## chalcopyrite CuGaS2 (I-42d), neutral Cu vacancy
r2SCAN with the RPA's correction results
RPA-corrected copper vacancy formation energy: 0.88 eV